DFT results

r²SCAN+rVV10 shifted to the HSE06 gap gives YPSe3S in P-1 a principal refractive index at 589 nm (axis inclined 16° to c) of 2.50, a refractive index for 589 nm light polarised at an angle of 12° to the b-axis of 2.69 and a RI at 589 nm (vibration direction 4° from a) of 2.73.
r²SCAN shifted to the HSE06 gap predicts that KLiGa2H8 (potassium lithium gallium hydride) in R-3, #148 has a refractive index at 589 nm (E ⊥ c) of 1.73 and a refractive index along the c axis at 589 nm of 1.72.
r²SCAN+rVV10 shifted to the HSE06 gap predicts that RbSbSe2 in P-1, #2 has a RI at 589 nm (vibration direction 15° from a) of 2.63, a refractive index for 589 nm light polarised at an angle of 23° to the b-axis of 2.69 and a principal refractive index at 589 nm (axis inclined 14° to c) of 3.54.
r²SCAN shifted to the HSE06 gap gives PtRb2Br2F4 in I4/mmm, #139 a refractive index at 589 nm (E ⊥ c) of 1.70 and a refractive index along the c axis at 589 nm of 2.28.
r²SCAN shifted to the HSE06 gap predicts that Li3LaBi2 in P-3m1 has a refractive index at 589 nm (E ⊥ c) of 4.14 and a refractive index along the c axis at 589 nm of 3.70.
r²SCAN+rVV10 shifted to the HSE06 gap predicts that the Cs-Rb-Zn-Bi compound Cs2Rb2ZnBi2 in R-3m, #166 has a refractive index at 589 nm (E ⊥ c) of 2.71 and a refractive index along the c axis at 589 nm of 4.43.
r²SCAN shifted to the HSE06 gap predicts that MgPt(BO3)2 in R-3 has a refractive index at 589 nm (E ⊥ c) of 2.17 and a refractive index along the c axis at 589 nm of 1.96.
r²SCAN+rVV10 shifted to the HSE06 gap gives C4H8Cl2CuN2O4 in C2/c, #15 a refractive index along the c axis at 589 nm of 1.66, a b-axis refractive index at 589 nm of 1.71 and an index of refraction for 589 nm light polarized perpendicular to the bc-plane of 2.17.
r²SCAN+rVV10 shifted to the HSE06 gap predicts that C5H5N9 in P-1, #2 has a principal refractive index at 589 nm (axis inclined 19° to c) of 1.49, a RI at 589 nm (vibration direction 34° from a) of 2.01 and a refractive index for 589 nm light polarised at an angle of 53° to the b-axis of 2.39.
r²SCAN+rVV10 shifted to the HSE06 gap predicts that C12H12CdCl2N2 in C2/c, #15 has a principal refractive index at 589 nm (axis inclined 22° to c) of 1.63, a b-axis refractive index at 589 nm of 1.89 and a RI at 589 nm (vibration direction 38° from a) of 2.15.
r²SCAN+rVV10 shifted to the HSE06 gap gives Ag2CsPSe4 in I222, #23 a refractive index n_a at 589 nm of 2.65, a b-axis refractive index at 589 nm of 2.63 and a refractive index along the c axis at 589 nm of 2.51.
r²SCAN+U shifted to the HSE06 gap predicts that LaMoO4 (lanthanum molybdenum oxide) in P4/nbm, #125 has a refractive index at 589 nm (E ⊥ c) of 2.26 and a refractive index along the c axis at 589 nm of 2.34.
r²SCAN shifted to the HSE06 gap gives NbP2O7 in Pca21, #29 a refractive index n_a at 589 nm of 2.28, a b-axis refractive index at 589 nm of 1.96 and a refractive index along the c axis at 589 nm of 1.69.
r²SCAN+rVV10 shifted to the HSE06 gap predicts that NH4H2PO4 in P212121, #19 has a refractive index n_a at 589 nm of 1.48, a b-axis refractive index at 589 nm of 1.48 and a refractive index along the c axis at 589 nm of 1.46. As measured, NH4H2PO4 (I-42d) has a refractive index of 1.53 (at 540 nm, in the basal plane, 298 K) and a refractive index of 1.48 (along c, wavelength within 546-633 nm).
r²SCAN+U shifted to the HSE06 gap predicts that Sr2InWO6 in P21/c has a RI at 589 nm (close to the ab-plane normal) of 2.03, a b-axis refractive index at 589 nm of 2.05 and a RI at 589 nm (vibration direction 9° from a) of 2.13.
r²SCAN+U shifted to the HSE06 gap gives Ba2NdWO6 (barium neodymium tungsten oxide) in C2/m, #12 a refractive index at 589 nm nearly parallel to a* of 2.24, a refractive index for 589 nm light polarised at an angle of 41° to the b-axis of 2.36 and a principal refractive index at 589 nm (axis inclined 42° to c) of 2.37.
r²SCAN shifted to the HSE06 gap gives SrNi4P6 (strontium nickel phosphide) in C2/c, #15 a principal refractive index at 589 nm (axis inclined 40° to c) of 4.64, a RI at 589 nm (vibration direction 41° from a) of 4.93 and a b-axis refractive index at 589 nm of 5.50.
r²SCAN+U shifted to the HSE06 gap predicts that V3O7 (vanadium oxide) in C2/c, #15 has a principal refractive index at 589 nm (axis inclined 16° to c) of 2.32, a b-axis refractive index at 589 nm of 2.39 and a RI at 589 nm (vibration direction 22° from a) of 2.41.
r²SCAN+U shifted to the HSE06 gap predicts that Zn2MnTeO6 in C2/c has an index of refraction for 589 nm light polarized perpendicular to the bc-plane of 1.96, a b-axis refractive index at 589 nm of 2.00 and a refractive index along the c axis at 589 nm of 2.03.
r²SCAN shifted to the HSE06 gap predicts that PdHgP2O7 in C2/c, #15 has a b-axis refractive index at 589 nm of 1.78, a RI at 589 nm (vibration direction 35° from a) of 1.81 and a principal refractive index at 589 nm (axis inclined 46° to c) of 1.86.
r²SCAN shifted to the HSE06 gap predicts that Sr2LaBiO6 (strontium lanthanum bismuth oxide) in C2/m, #12 has a b-axis refractive index at 589 nm of 2.03, a RI at 589 nm (vibration direction 3° from a) of 2.04 and a RI at 589 nm (close to the ab-plane normal) of 2.06.
r²SCAN shifted to the HSE06 gap gives Rb6AmO6 in R-3 a refractive index at 589 nm (E ⊥ c) of 1.97 and a refractive index along the c axis at 589 nm of 1.90.
r²SCAN+rVV10 shifted to the HSE06 gap gives C2H8CaN8O6 in C2/c, #15 a RI at 589 nm (vibration direction 5° from a) of 1.62, a b-axis refractive index at 589 nm of 1.78 and a RI at 589 nm (close to the ab-plane normal) of 1.89.
r²SCAN+rVV10 shifted to the HSE06 gap predicts that C10H22I2N10NiS2 in P-1, #2 has a RI at 589 nm (vibration direction 43° from a) of 1.73, a principal refractive index at 589 nm (axis inclined 38° to c) of 1.75 and a refractive index for 589 nm light polarised at an angle of 24° to the b-axis of 1.85.
r²SCAN+rVV10 shifted to the HSE06 gap gives Re2OCl8 in C2/m, #12 a principal refractive index at 589 nm (axis inclined 23° to c) of 1.47, a RI at 589 nm (vibration direction 16° from a) of 2.50 and a b-axis refractive index at 589 nm of 2.60.
r²SCAN shifted to the HSE06 gap gives Zn2AgBO4 in I-42m, #121 a refractive index at 589 nm (E ⊥ c) of 2.04 and a refractive index along the c axis at 589 nm of 2.00.
r²SCAN+rVV10 shifted to the HSE06 gap predicts that CsZn2TlSb2 (cesium zinc thallium antimonide) in P-3m1, #164 has a refractive index at 589 nm (E ⊥ c) of 5.56 and a refractive index along the c axis at 589 nm of 3.88.
r²SCAN shifted to the HSE06 gap predicts that GdCuO2 (gadolinium copper oxide) in P63/mmc, #194 has a refractive index at 589 nm (E ⊥ c) of 2.24 and a refractive index along the c axis at 589 nm of 2.07.
r²SCAN shifted to the HSE06 gap gives Ti3CuLa2Ca2O12 in P4/mmm, #123 a refractive index at 589 nm (E ⊥ c) of 2.31 and a refractive index along the c axis at 589 nm of 2.16.
r²SCAN+rVV10 shifted to the HSE06 gap gives Cs2Pr2PaS6 (cesium praseodymium protactinium sulfide) in C2/m, #12 a principal refractive index at 589 nm (axis inclined 27° to c) of 2.03, a RI at 589 nm (vibration direction 10° from a) of 2.29 and a b-axis refractive index at 589 nm of 2.54.
r²SCAN shifted to the HSE06 gap gives PbEr2S4 (lead erbium sulfide) in Pnma, #62 a refractive index n_a at 589 nm of 2.79, a b-axis refractive index at 589 nm of 2.82 and a refractive index along the c axis at 589 nm of 2.80.
r²SCAN+rVV10 shifted to the HSE06 gap predicts that C3H8N10O in P-1, #2 has a refractive index n for 589 nm light polarised nearly perpendicular to (010) of 1.51, a principal refractive index at 589 nm (axis inclined 18° to c) of 1.82 and a RI at 589 nm (vibration direction 19° from a) of 1.84.